Computed values

rev-vdW-DF2 on r2SCAN+rVV10 geometries gives the reaction B-O + NH3 → B-NH2 + H-O of one molecule with one B-O bond in BPSG with an atomic ratio B:P:Si = 3:2:14 (modeled as Si28B6P4O75) (at one 1.36 Å bond picked as typical, with the attacked B bonded to 3 O, and the leaving O to 1 B and 1 Si at an angle of 127° to the bond) (remark: the same calculation in r2SCAN+rVV10 missed its lab check on reaction energies; the glass is a bond-switching model) a reaction energy relative to the gas-phase molecule and the pristine glass (negative = exothermic) of 0.01 eV.
r2SCAN+rVV10 on rescaled PBEsol geometries gives a kink site on a step edge running along [011] on the (100) face of nickel (Ni) in Fm-3m (unreconstructed, from the vicinal (11 -2 1) surface with kinks 7.3 Å apart and terraces 9.0 Å wide) (remark: this method missed its lab check) an energy cost of forming a single kink of 189 meV, an estimated mean separation of thermally excited kinks (25 °C, independent-kink approximation) of 190 nm, an estimated mean separation of thermally excited kinks (200 °C, independent-kink approximation) of 13 nm and an estimated mean separation of thermally excited kinks (400 °C, independent-kink approximation) of 3.4 nm.
transition-state theory on r2SCAN+rVV10 gives the reaction MoF6 → MoF5* + F* at a full inhibitor layer of aniline (bound by aniline → C6H6N* + ½ H2; 2.0 per nm²), less one molecule per cell, on clean W(110) surface (1.48 nm² cell, gas at 10 Pa) (remark: not checked against measurements; from a constrained structure, not a true saddle; other bonds change too; with estimated vibrations) a log10 of the net rate per site in s⁻¹ at 250 °C, ignoring competing reactions of 4.2, a log10 of the net rate per site in s⁻¹ at 400 °C, ignoring competing reactions of 4.1 and a log10 of the net rate per site in s⁻¹ at 550 °C, ignoring competing reactions of 4.1.
r2SCAN+rVV10//rev-vdW-DF2 gives the reaction cyclo[CH2CHCHCHCHCH]* → CH2CHCHCHCHCH* on Cu(111) (remark: not checked against measurements) an energy of reaction with all species adsorbed separately of 0.64 eV.
RPBE on r2SCAN+rVV10 geometries gives Mg adatom on free-standing DV-graphene with 4 rim C atoms exchanged for N (remark: the same calculation in r2SCAN+rVV10 missed its lab check) an E_bind at the most favourable binding site, free-atom reference, positive when bound of 4.76 eV and an energy relative to an adatom on the pristine sheet at its deepest site of -4.81 eV.
LC-ωPBE-D3(BJ)/SMD//B3LYP-D4 predicts that the aqueous cleavage of the Ti-N bond of Ti(OOH)(OH)2-NHTi(OH)3 (a cluster model of titanium nitride in peroxide) by water (3 further explicit waters, in pure water, hydrolysis) (remark: this method missed its lab check; the metal has fewer neighbors than in many solids, so may react far more easily than its film; the metal may hold too few waters; ωB97M-V's barriers on metals are below measured ones; forms with a further bridge, which can be much lower, were left out) has a Gibbs free energy of activation ΔG‡ at 25 °C for the greatest climb from the reactants or any previously reached minimum of 29.6 kJ/mol and a base-10 logarithm of the per-bond Eyring rate (s⁻¹) in neat water at 25 °C of 7.6.
r2SCAN+rVV10 gives the etch step (*CH2)(*O)2SiF + H2O(g) → (*O)2SiF(OH) + *CH3 (H2O breaking the Si-C back bond; CH2 in place of one of the site's O neighbours) on hydroxylated α-cristobalite SiO2(101) with 4.9 single silanols per nm² (1.63 nm² cell) a ΔE_ZPE for the barrier measured from the adsorbed state of -0.13 eV, a zero-point vibrational energy correction to the TS energy, with separated reactants as the zero of energy of -0.02 eV, a zero-point correction to the adsorption energy before reaction of 0.11 eV and a zero-point vibrational energy correction to the reaction energy, separated reactants to product of 0.10 eV.
transition-state theory on r2SCAN+rVV10 gives the reaction [C4H7O]* + Ru(EtCp)2 → EtCp* + [C4H7O]Ru(EtCp)* (Ru(EtCp)2 = bis(ethylcyclopentadienyl)ruthenium) at a full inhibitor layer of butanal (bound by butanal → C4H7O* + ½ H2; 5.9 per nm²), less one molecule per cell, on clean Mo(110) surface (1.54 nm² cell, gas at 10 Pa) (remark: not checked against measurements; from a constrained structure, not a true saddle; with estimated vibrations) a log10 of the frequency factor for reaction of the adsorbed molecule in s⁻¹ at 250 °C of 12.9 and a log k (base 10, k in s⁻¹) for the surface reaction from the adsorbed state at 250 °C of -44.6.
r2SCAN gives Cu on the Hf site in zircon-type hafnium silicate (in its lowest form at each charge) (remark: the supercell may bias an open shell's anisotropy; not checked against measurements) a lowest of the three principal elastic dipole components, charge -2, Fermi level pinned to the VBM (positive = lattice dilation) of -2.8 eV, a second-largest principal value of the elastic dipole tensor Pij at q = -2 with the Fermi level at the valence band edge (positive sign for expansion) of 0.1 eV and a largest principal value of the elastic dipole tensor in charge state -2 with the Fermi level at the VBM (positive for lattice expansion) of 10.1 eV.
transition-state theory on r2SCAN+rVV10 gives one triplet O2 molecule in Si2N2O with an amorphous structure (at one cell's bottleneck, centred 1.92 Å from the nearest atom of the undisturbed glass, closest contact O to Si 1.99 Å) (remark: not checked against measurements; a learned potential made the glass; the search can miss sites where the gas takes an electron or reacts; for the intact gas, which may also react with the glass; the gas reacts beyond the saddle; the gas is partly an ion, which semilocal DFT favours; some of the gas's spin passes to the glass; uncertain by an order of magnitude or more; a real film may be far more permeable) a base-10 logarithm of the gas permeability of that cell in mol/(m·s·Pa) at 25 °C in the dilute limit of -57.1, a base-10 logarithm of the gas permeability of that cell in mol/(m·s·Pa) at 200 °C in the dilute limit of -41.9, a base-10 logarithm of the gas permeability of that cell in mol/(m·s·Pa) at 400 °C in the dilute limit of -34.1 and a base-10 logarithm of the gas permeability of that cell in mol/(m·s·Pa) at 900 °C in the dilute limit of -26.2.
r2SCAN+rVV10 gives the reaction Ga* + NH3(g) → Ga(NH3)* at a top Ga atom (originally bonded to 3 F and 2 O) on fluorinated β-Ga2O3(010), with 11.6 F per nm² (1.37 nm² cell) (remark: not checked against measurements; the surface is metastable, as it has a lower form) a reaction energy of the ligand's uptake of -2.20 eV.
r2SCAN+rVV10 gives the band of the wag of PH2 bonded to Si (one mode per cell) at the reacting site after the step PH3(g) → PH2* + H* (at an adatom and the nearest rest atom (bare Si and bare Si)) on clean Si(111)-2×2 with adatoms (1.5 nm² cell) (remark: the product may have lower forms) a harmonic frequency of 638 cm^-1 and a harmonic wavenumber after deuteration (H → D) of 493 cm^-1.